According to r²SCAN, Zr4Fe7Ge6 (Im-3m) (under biaxial strain of +3% in the (001) plane) has an electronic density of states near the Fermi level (within about 0.4 eV) of 0.737 states/eV per atom, a near-EF spin polarization of -39.52 %, a largest local spin magnetic moment μ_spin of 2.740 μB, a strain energy of 12.02 meV per atom and a direction-averaged in-plane stress σip (positive for tension) of 4.028 GPa. At the GGA-PBEsol level, Pb5SnSe6 (P-3m1) (uniaxially strained by +1% along [0001]) shows a calculated direct gap Eg,dir of 0.203 eV. At the PET-OMat-S (machine-learned potential) level, FePt5 (Cmmm) shows a lowest Γ-point phonon frequency excluding acoustic modes (imaginary reported as negative) of 89.33 cm^-1. At the GGA-PBEsol level, Pd3Co3Ni (Fmm2) (at the lattice parameters of Fe3Co3Ni) shows a net magnetic moment μ of 0.92 μ_B/atom. According to GGA-PBEsol, RbCuZnS2 (Cmme) has a V/N of 22.4 A^3/atom. According to GGA-PBEsol, YbPd2Pt (P4/mmm) (under biaxial strain of +1.6% in the (001) plane) has an electronic density of states near the Fermi level (within about 0.2 eV) of 0.913 states/eV per atom, an average electron speed at the Fermi level of 3.472 10⁵ m/s, a strain energy of 3.300 meV per atom and a direction-averaged in-plane stress σip (positive for tension) of 2.169 GPa. At the PET-OMat-S (machine-learned potential) level, V6MoFe (P4/mmm) (under biaxial strain of +2.4% in the (001) plane) shows a strain energy of 15.07 meV per atom and a direction-averaged in-plane stress σip (positive for tension) of 7.417 GPa. At the HLE17 level, SrAg3Al2 (P6/mmm) shows an electronic density of states near the Fermi level (within about 0.2 eV) of 0.501 states/eV per atom. According to HSE, In5BP4Sb2 (Cm) has a calculated band-gap energy of 0.00 eV. According to GGA-PBEsol, UAgSb2 (P4/nmm) has a formation energy from the elements of -0.17 eV atom⁻¹. According to r2SCAN+rVV10, B3N2As (R32) (under biaxial strain of -0.75% in the (0001) plane) has a V/N of 13.1 A^3/atom. At the HSE level, cesium uranyl bromide (Cs2UO2Br4) (C2/m) shows a calculated direct gap Eg,dir of 3.410 eV. According to r²SCAN, PbBiSe2F (P4/nmm) has an optical transition energy (median) of 2.437 eV. At the DD-PBE0 level, CuPN2 (I-42d) shows an energy at which optical absorption first reaches 10 per micrometre of 4.501 eV, a reflectance (589 nm) of 16.30 %, a real refractive index (589 nm) of 2.354, a k at 589 nm of 0.000, a real refractive index (193 nm) of 2.525 and a k at 193 nm of 0.954. According to PET-MAD-S 1.6 (machine-learned potential), In3Ga3PSb5 (Pm) has a Debye characteristic temperature from elastic data of 229.8 K. At the r²SCAN level, CoPd2Zn (P4mm) shows a V/N of 13.5 A^3/atom. According to GGA-PBEsol, RhAgP2O8 (C2/m) (under biaxial strain of +2% in the (001) plane) has a net magnetic moment μ of 0.01 μ_B/atom. According to HSE, PbTaNbV2O11 (R3m) (+2% biaxial (0001) strain at constant perpendicular cell length) has a calculated direct gap Eg,dir of 3.843 eV. According to r²SCAN, InGa4AlSb6 (Pmm2) has a V/N of 30.0 A^3/atom. According to AK13, Al2NP (R3m) (remark: doubtful) has a mh* (harmonic average over directions) of 0.454 m0. According to r²SCAN, Ni4CuAl3 (Pmmm) has a bulk modulus of 180 GPa. At the DFT-LDA level, Ti2CdCl4 (C2/m) (at the lattice parameters of Ti2CdBr4) shows an electronic density of states near the Fermi level (within about 0.2 eV) of 0.405 states/eV per atom. At the GGA-PBEsol level, ZrAl2N (Cmmm) shows an electronic density of states near the Fermi level (within about 0.2 eV) of 0.514 states/eV per atom, a Voigt–Reuss–Hill shear modulus of 67.06 GPa, a VRH Young's modulus of 174.8 GPa, an isotropic Poisson ratio (VRH) of 0.303, a longitudinal wave velocity of the polycrystalline aggregate of 7.039 km s⁻¹ and a S-wave velocity of the polycrystalline material of 3.740 km s⁻¹. According to WC, HfTaIr6 (Fm-3m) has an electronic density of states near the Fermi level (within about 0.2 eV) of 0.536 states/eV per atom.